{"compound": "SiBr2CH3* → CH3* + SiBr2* on Mo(110)", "method": "harmonic transition-state theory on RPBE//rev-vdW-DF2", "remark": "the path may rise further; only an estimate, as no saddle converged; further bonds break past the saddle", "log10 of the forward rate constant in s⁻¹ (200 °C)": 9.4, "log10 of the forward rate constant in s⁻¹ (300 °C)": 9.9, "log10 of the forward rate constant in s⁻¹ (400 °C)": 10.3, "log10 of the backward rate constant in s⁻¹ (300 °C, per site at unit coverages)": -2.3}
{"compound": "reaction Ru(chd)(CO)3* + O* → Ru(CO)3* + cyclo[CH(O)CH2CH2CHCHCH]* on Ru(0001) precovered with 5.0 O per nm²", "system": "1.59 nm² cell, chd: 1,3-cyclohexadiene", "method": "harmonic transition-state theory on r2SCAN+rVV10//rev-vdW-DF2", "remark": "the same calculation in rev-vdW-DF2 missed its lab check on clean surfaces' barriers; the layer rearranges into a higher form than its reference, and a lower one may exist; only an estimate, as no saddle converged; may be too fast, as any rise to the separated fragments isn't counted", "log10 of the forward rate constant in s⁻¹ (200 °C, per site at unit coverages)": -17.7, "log10 of the forward rate constant in s⁻¹ (300 °C, per site at unit coverages)": -12.2, "log10 of the forward rate constant in s⁻¹ (400 °C, per site at unit coverages)": -8.3}